Computed values

Task: estimate the HSE result for a substitutional Sb impurity at the B site in cubic BN (in the q = +2 charge state) (remark: from a small supercell, whose images affect the defect strongly).
Answer: separation between the antimony atom and each of its 4 nearest nitrogen atoms 1.85 angstrom and Sb–N bond-stretching force constant (4 nearest N neighbours) 35.3 eV/Å²

Q: What does r²SCAN give for a substitutional Sb impurity at the In site in hexagonal InN (in the q = +2 charge state)?
A: The separation between the antimony atom and each of its 4 nearest nitrogen atoms is 2.03 angstrom and the Sb–N bond-stretching force constant (4 nearest N neighbours) is 12.0 eV/Å².

Q: What does r²SCAN give for Sb on Ga's site in wurtzite GaN [P63mc] (neutral)?
A: The separation between the antimony atom and each of its 3 nearest nitrogen atoms is 2.11 angstrom, the Sb–N bond-stretching force constant (3 nearest N neighbours) is 10.0 eV/Å², the Sb–N distance (4th nearest N atom) is 2.63 angstrom and the k_stretch(Sb–N) for the 4th nearest N is 0.2 eV/Å².

Task: estimate the HSE result for a substitutional Sb impurity at the Al site in wurtzite AlN (in the q = +2 charge state).
Answer: separation between the antimony atom and each of its 3 nearest nitrogen atoms 1.97 angstrom, Sb–N bond-stretching force constant (3 nearest N neighbours) 18.1 eV/Å², Sb–N distance (4th nearest N atom) 1.98 angstrom and k_stretch(Sb–N) for the 4th nearest N 16.0 eV/Å²